{"compound": "Rh interstitial in a-Y₂Si₂O₇", "system": "q = 0, mean over supercells", "method": "r²SCAN", "remark": "not checked against measurements; a learned potential made the glass; a lower path may be missing", "migration energy barrier to a distance of 10 Å, referenced to the lowest site [eV]": 1.54}
{"compound": "surface reaction N(CH₃)₂_ad → CH₃NCH₂_ad + H_ad on Si-terminated NbSi₂(101̄2) in the presence of 5.9 coadsorbed N per nm²", "system": "A = 1.53 nm²", "method": "rev-vdW-DF2", "remark": "this method missed its lab check on clean surfaces' barriers; the layer has a lower arrangement that the search missed; the surface itself rearranges; the barrier may be too low, as DFT didn't follow the whole path", "transition-state destabilisation relative to the clean surface, both energies referenced to the gas (positive = less stable) [eV]": -0.03}
{"compound": "WCl₅ on the (101) surface of α-cristobalite SiO₂ carrying 4.9 F atoms per nm²", "system": "molecularly adsorbed at 0.61 per nm²", "method": "HSE06-D3//r²SCAN+rVV10", "remark": "not checked against measurements", "binding energy to the surface (negative if bound) [eV]": -0.56}
{"compound": "amorphous Ga-Zn oxide (Ga:Zn = 2:1)", "system": "Ga atom (bonded to 4 O; 3.28 Å from the defect) at an O vacancy holding one H (charge +1; as H on metal; the missing O was bonded to 2 Ga and 2 Zn; nearest metals Ga at 1.7 Å, Ga at 2.2 Å, Zn at 2.5 Å, Zn at 2.5 Å and Zn at 2.9 Å)", "method": "HSE06 on r²SCAN geometries", "remark": "such values missed their lab check; a learned potential made the glass; the sign means little, as η is near 1", "C_Q (e²qQ/h) of ⁷¹Ga [MHz]": -12.3}
{"compound": "rhodium monosilicide", "space_group": "Pnma", "system": "free-standing 1.28 nm thick (001) film, [010] transport at 300 K, 16 atomic layers, two Si-terminated surfaces with an as-cut outer Si–Rh interlayer distance of 0.93 Å", "method": "PBEsol on rescaled r²SCAN geometries", "remark": "not checked against measurements", "ballistic-limit G/W (chemical potential shift Δμ = -0.2 eV) [G₀/nm]": 6.55, "ballistic-limit G/W (chemical potential shift Δμ = -0.1 eV) [G₀/nm]": 6.93, "ballistic-limit G/W (chemical potential shift Δμ = +0.1 eV) [G₀/nm]": 10.2, "ballistic-limit G/W (chemical potential shift Δμ = +0.2 eV) [G₀/nm]": 11.3}
{"compound": "anatase TiO2", "space_group": "I41/amd", "system": "Co on Ti's site, charge -1, spin 2, about Cs symmetry, nucleus: O with 1 Co at 1.88 Å and 2 Ti at 1.92 to 1.97 Å, 1.88 Å from the atom with the most spin", "method": "r²SCAN on HSE06 geometries", "remark": "in a test radical the isotropic part was over 25% off the all-electron value", "Fermi contact hyperfine coupling a_iso of ¹⁷O [MHz]": -22.0, "¹⁷O anisotropic HFCC A_aniso (A∥ = A_iso + 2A_aniso) [MHz]": -3.27}
{"compound": "amorphous In-Ga-Zn oxide (In:Ga:Zn = 3:1:1)", "system": "metal with a share of the trapped electrons at an O vacancy holding one H (charge -1; with two electrons trapped on metals)", "method": "r²SCAN ΔSCF", "remark": "not checked against measurements; a learned potential made the glass; without the cell's charged background, about 0.2 eV higher per unit of positive charge; most sites may ionize in a larger cell; some sites include a lasting rearrangement of the glass; most sites are probably less stable than at charge +1", "Zn 2p ⟨ΔE_b⟩ over 5 Zn sites (zero at the mean Zn binding energy of the film without defects) [eV]": 0.06, "ΔE_B(Zn 2p) relative to the Zn average in the defect-free film (minimum of 5 Zn sites) [eV]": -0.09, "maximum ΔE_B(Zn 2p) over 5 Zn-occupied sites, referenced to the mean for Zn in the defect-free film [eV]": 0.27}
{"compound": "monoclinic gallium sesquioxide", "system": "beryllium-on-gallium substitution adjacent to a zirconium-on-gallium substitution, charge 0, on the Ga site with 4 O at 1.84 to 1.87 Å and the Ga site with 6 O at 1.94 to 2.08 Å, atom: Zr with 6 O at 1.97 to 2.30 Å, part of the defect", "method": "r²SCAN ΔSCF", "remark": "such values missed their lab check, which had only other elements", "Zr 3d binding energy minus that of zirconium substituting for gallium in charge state +1 [eV]": -0.52, "Zr 3d BE shift due to initial-state effects, relative to the Zr-on-Ga defect at q = +1 [eV]": -0.51, "final-state contribution to the Zr 3d core-level shift relative to Zr on the Ga site in charge state +1 [eV]": -0.01}
{"compound": "amorphous In-Ga-Zn oxide (In:Ga:Zn = 1:1:2)", "system": "nearest metal to an H on metal at an O vacancy holding two H (charge 0)", "method": "LAK on r²SCAN geometries", "remark": "such values missed their lab check, which had only other elements; a learned potential made the glass; some sites include a lasting rearrangement of the glass", "¹¹⁵In C_Q magnitude (mean of 7 In sites) [MHz]": 333, "¹¹⁵In nuclear quadrupole coupling constant C_Q (absolute value, minimum over 7 indium sites) [MHz]": 188, "upper end of the range of ¹¹⁵In C_Q magnitudes at 7 indium sites [MHz]": 503, "1σ dispersion in the magnitude of C_Q (e²qQ/h) for ¹¹⁵In over 7 indium sites [MHz]": 110}
{"compound": "HfZrO4", "space_group": "Pc", "system": "C on O's site, on the O site with 2 Hf + 2 Zr neighbours at a mean 2.19 Å, net spin 0 μB at charge +4 and 1 μB at charge +3, in a metastable form at charge +4", "method": "HISS", "remark": "it has rearranged away from the named sites; the host also self-traps holes; such values missed their lab check", "emission bandwidth at 0 K for hole capture by a center of charge +3 [eV]": 0.60}
{"compound": "clean Pt(111)", "system": "O atom (bonded to Ru, and to Pt of the surface; one of 3 alike) of intact adsorbed RuO4, adsorption density 0.94 nm⁻²", "method": "r²SCAN ΔSCF on r²SCAN+rVV10 geometries", "remark": "its lab check passed, but had no case like this", "O 1s binding energy (referenced to the Fermi level, calibrated to one measured line) [eV]": 529.66}
{"compound": "clean Cu₂O(111)", "system": "surface Cu atom (bonded to H and O; 1.0 Å below the adsorbate-free surface's top heavy atom; one of 2 alike) beside reacted SiH4 (split into SiH3 (on Cu and O) and H (on Cu)), adsorption density 0.81 nm⁻²", "method": "r²SCAN on r²SCAN+rVV10 geometries", "remark": "another termination may be more stable; the surface is metastable, as it has a lower form; includes a rearrangement of the slab; other products may be lower", "ground-state partial charge on Cu from Bader analysis [e]": 0.37, "Bader charge of Cu with the core hole (hole charge included) [e]": 0.89}
{"compound": "Ge(100)-(2×1), with one H on each dimer atom, after adsorbing 4.7 HCl per nm²", "system": "1.28 nm² cell", "method": "r²SCAN+rVV10", "remark": "a rebuilt layer, which a real surface needn't reach; from a provisional projection", "ICOHP prior to modification, averaged over the intact Ge–Ge back bonds of a lifted surface Ge that ends up bound to 2 added Cl [eV]": -4.79, "average ICOHP of the intact back bonds to Ge after modification, for a lifted surface Ge atom bonded to 2 added Cl [eV]": -5.48}
{"compound": "HfO₂(001) (monoclinic, clean surface)", "system": "F atom (in F4Mo; bonded to Mo; F-Mo 1.86 Å) of reacted MoF6 (split into F4Mo (on Hf and O) and 2 × F (on Hf)), adsorption density 0.95 nm⁻²", "method": "r²SCAN on r²SCAN+rVV10 geometries", "remark": "the surface is metastable, as it has a lower form; other products may be lower", "ground-state partial charge on F from Bader analysis [e]": -0.56, "Bader charge of F with the core hole (hole charge included) [e]": 0.05, "ΔN_Bader of the adsorbate (core-hole state minus ground state, overestimates charge transfer)": 0.43}
{"compound": "HfF₄(100) surface", "system": "reaction Hf(OiPr)4* → Hf vacancy + Hf(OiPr)4(g) at a top Hf atom (originally bonded to 6 F), cell area 1.52 nm²", "method": "HSE06-D3(BJ)//r²SCAN+rVV10", "remark": "not checked against measurements; a state may be metastable", "etch product desorption energy [eV]": 3.99}
{"compound": "reaction RhCp(CO)2* + O* → Rh(cyclo[CCHCHCHCH])(CO)2* + OH* on Rh(100)", "method": "optB88-vdW//rev-vdW-DF2", "remark": "this method puts whole depositions too far uphill; an adsorbate's ring lies on the surface, and has nearly left its metal", "reaction energy E_rxn, non-interacting separate adsorbates [eV]": -0.65}
{"compound": "nickel disilicide", "space_group": "Fm3̄m", "system": "sodium diffusing by the vacancy mechanism, Si-substitutional, in a pair with V_Si, rich limits at Δμ_i = 0 or zero vacancy formation energy, whichever is reached first, without other compounds", "method": "RPBE on r²SCAN geometries", "remark": "the same calculation in r2SCAN missed its lab check; diffusion in real samples may be far faster", "Ni-rich activation energy for diffusion via equilibrium vacancies [eV]": 1.33, "Si-rich activation energy for diffusion via equilibrium vacancies [eV]": 1.80}
{"compound": "amorphous phase of In-Ga-Zn-O with 3:1:2 cation stoichiometry", "system": "O atom (bonded to 4 In; 3.81 Å from the defect) at an O vacancy (charge +2; the missing O was bonded to 1 In, 2 Ga and 1 Zn; nearest metals Zn at 2.2 Å, Ga at 2.3 Å, Ga at 2.4 Å, In at 2.5 Å and Zn at 3.4 Å)", "method": "r²SCAN", "remark": "not checked against measurements; a learned potential made the glass; without the cell's charged background, about 0.2 eV higher per unit of positive charge; with the core hole its sign may differ", "initial-state O 1s core-level binding energy shift relative to the O average in the defect-free film [eV]": 0.38, "initial-state O 1s core-level binding energy shift relative to the same atom in the defect-free structure [eV]": -0.02}
{"compound": "AlAs (F-43m) at 6.25% C occupancy of the Al site (1.4×10²¹ C atoms per cm³)", "system": "without spin-orbit coupling, periodic arrangement of neutral dopant atoms, undoped bulk r2SCAN cell dimensions", "method": "LAK on r²SCAN geometries", "remark": "not checked against measurements", "conduction-band velocity normalised to the undoped value, after correction for supercell folding, at the energy to which one electron per dopant would fill the band": 0.95, "spectral weight of the unfolded conduction band at the level corresponding to one electron per dopant [%]": 63, "carbon admixture in the conduction band at the level reached if each dopant gave one electron [%]": 17, "projected weight of the undoped conduction band on the atom to be replaced, at the level one electron per dopant would reach [%]": 4.0}
{"compound": "gaseous Se(NMe2)2", "system": "name: bis(dimethylamido)selenium", "method": "G0W0@ωB97X-D3(BJ)//ωB97X-D3(BJ)", "remark": "not checked against measurements", "ionisation energy of occupied level 14, counted from the highest, degenerate levels grouped [eV]": 20.4, "ionisation energy of occupied level 15, counted from the highest, degenerate levels grouped [eV]": 22.7, "ionisation energy of occupied level 16, counted from the highest, degenerate levels grouped [eV]": 23.0, "ionisation energy of occupied level 17, counted from the highest, degenerate levels grouped [eV]": 27.6, "ionisation energy of occupied level 18, counted from the highest, degenerate levels grouped [eV]": 28.3}
{"compound": "tungsten silicide", "space_group": "I4/mmm", "system": "rhodium-on-tungsten substitution, rich limits from the elemental reference phases or the onset of spontaneous vacancy formation, neglecting secondary compound phases", "method": "r²SCAN", "remark": "not checked against measurements; may not be converged with the cell's size", "Rh impurity formation energy in the W-rich limit, referenced to bulk Rh [eV]": 0.89, "Rh impurity formation energy in the Si-rich limit, referenced to bulk Rh [eV]": -0.05}
{"compound": "amorphous Ga-Zn oxide (Ga:Zn = 1:2)", "system": "O atom (neighbours Zn at 1.94 Å (which has 4 O), Ga at 1.95 Å (5 O), Zn at 2.00 Å (5 O), Zn at 2.06 Å (5 O)), defect-free, quenched sample 3, 1 eV broadening, energy scale calibrated to ZnO's measured peak", "method": "r²SCAN with half a core hole", "remark": "such values missed their lab check; a learned potential made the glass", "O K-edge absorption threshold (taken at a cross-section of 0.25 Mb) [eV]": 532.42, "spectral centroid E_c of the oxygen K-edge absorption in the range 528 to 548 eV [eV]": 539.20, "1st peak energy in O K-XANES (of 2 peaks) [eV]": 535.1, "O K-edge absorption peak energy (2nd of 2 peaks) [eV]": 540.8}
{"compound": "amorphous In-Ga mixed oxide with a molar In-to-Ga ratio of 1:5", "system": "Ga atom (bonded to 4 O at 1.82 to 1.86 Å), pristine structure from quench run 5", "method": "HSE06 on r²SCAN geometries", "remark": "such values missed their lab check; a learned potential made the glass", "C_Q (e²qQ/h) of ⁷¹Ga [MHz]": -18.2}
{"compound": "SiO₂/Si(001)", "system": "Si dangling bond (backed by three Si, a centre of the Pb family) near the interface, 0.9 Å into the Si from interface 1, total charge -1, reaction: Si-H + H in a bond of the channel → bare Si + H2", "method": "r²SCAN + transition-state theory with a kT/h prefactor", "remark": "one path at one site in one model; the bonds that change differ from those named; the same calculation in HSE06 missed its lab check", "log10 of the ZPE-corrected reverse rate constant in s⁻¹ at 125 °C": 7.0, "log10 of the ZPE-corrected reverse rate constant in s⁻¹ at 400 °C": 9.7}